{"compound": "SiOCH model surface of methylated a-SiO2 (2.8 Si-CH3/nm², 1.4 OH/nm²)", "system": "reaction O-H* + WCl5 → O-WCl4* + HCl, supercell area 1.45 nm², p_gas = 10 Pa", "method": "transition-state theory on HSE06-D3(BJ)//r2SCAN+rVV10", "remark": "r2SCAN+rVV10 missed its lab check on sticking probabilities; one patch of a glass that a learned potential made; the slab may have a lower form", "kB T² d ln k/dT for the reaction from the adsorbed state at 250 °C [eV]": 0.51, "log10(k/s⁻¹) from the adsorbed state at 250 °C": 7.5, "common logarithm of the rate coefficient for the reverse process (per second) at 250 °C": 8.3, "base-10 logarithm of the reactive sticking coefficient, 250 °C": -1.3}
{"compound": "gaseous CH2NH2⁻", "system": "singlet, anion of: aminomethyl radical", "method": "ωB97X-D3(BJ)", "remark": "the ion is at best metastable", "stockholder (Hirshfeld) charge on the CH2 group [e]": -0.73, "stockholder (Hirshfeld) charge on the NH2 group [e]": -0.27}
{"compound": "non-crystalline Ga2O3", "system": "O atom (of those within 4 Å) whose 1s level changes most at an O vacancy (charge 0)", "method": "LAK with a full core hole on r2SCAN geometries", "remark": "such values missed their lab check; a learned potential made the glass; some sites include a lasting rearrangement of the glass", "average oxygen K-edge X-ray absorption threshold of 17 sites, taken where the cross section reaches 0.25 Mb with 1 eV broadening and calibration against the measured peak of ZnO [eV]": 532.46, "photon energy at which the O K-edge absorption cross-section rises to 0.25 Mb (lowest of 17 sites, 1 eV broadening, calibrated on the experimental ZnO peak) [eV]": 531.53, "O K-edge XAS leading-edge position at a cross section of 0.25 Mb, maximum over 17 absorbing sites, with 1 eV broadening and energies calibrated to the measured ZnO peak [eV]": 533.19, "standard deviation (1σ) of the O K-edge absorption onset over 17 sites [eV]": 0.48, "average K-edge X-ray absorption threshold of the 12 oxygen sites bound to 3 Ga, taken where the cross section reaches 0.25 Mb with 1 eV broadening and calibration against the measured peak of ZnO [eV]": 532.60, "average K-edge X-ray absorption threshold of the 3 oxygen sites bound to 4 Ga, taken where the cross section reaches 0.25 Mb with 1 eV broadening and calibration against the measured peak of ZnO [eV]": 532.42}
{"compound": "Hf5Sn3", "space_group": "P63/mcm", "method": "DFT-r2SCAN", "a-axis lattice constant [Å]": 8.406, "lattice parameter c [Å]": 5.707, "measured": "a = 8.39 Å (Mn5Si3 type)"}
{"compound": "amorphous In-Ga-Zn oxide (In:Ga:Zn = 2:1:2)", "system": "O atom (bonded to 1 In and 3 Zn; 3.83 Å from the defect) at interstitial H (charge -1; as H on metal; nearest metals In at 1.8 Å, Zn at 1.8 Å, In at 3.0 Å, Zn at 3.1 Å and Zn at 3.2 Å)", "method": "DFT-r2SCAN", "remark": "such values missed their lab check; a learned potential made the glass; usually not the lowest form at this charge; the sign means little, as η is near 1", "C_Q(¹⁷O) [MHz]": -3.36, "ηQ": 0.96}
{"compound": "the aqueous cleavage of the Al-O bond of Al(OH)2(H2O)-OAl(OH)2(H2O) (a cluster model of Al2O3) by HBr", "system": "3 further explicit waters, etchant at 1 mol/L, its parts already together, direct path with no adduct", "method": "r2SCAN-D4/SMD//B3LYP-D4", "remark": "this method missed its lab check; the change with temperature is unreliable; the metal has fewer neighbors than in many solids, so may react far more easily than its film; the metal may hold too few waters; ωB97M-V's barriers on metals are below measured ones; forms with a further bridge, which can be much lower, were left out", "decadic logarithm of the Eyring–Polanyi rate per bond in s⁻¹ at 80 °C with the pre-formed etchant complex at 1 mol dm⁻³": 5.1}
{"compound": "gas-phase oxidative addition of CH3CH2I to PtCl2(CO) to form Pt(C2H5)Cl2I(CO)", "method": "PBE0-D3(BJ)//ωB97X-D3(BJ)", "remark": "the same calculation in ωB97M-V missed its lab check on activation energies; backside and radical paths weren't searched", "ΔH‡ (298 K, singlet path, vs. separated reactants) [kJ mol⁻¹]": -0.5}
{"compound": "gas-phase dissociative ionization e⁻ + SnCl2(NEtMe) → SnCl(NEtMe) + Cl⁺ + 2 e⁻", "method": "PBE0-D3(BJ)//ωB97X-D3(BJ)", "remark": "not checked against measurements", "reaction threshold energy from thermochemistry at 0 K [eV]": 15.30}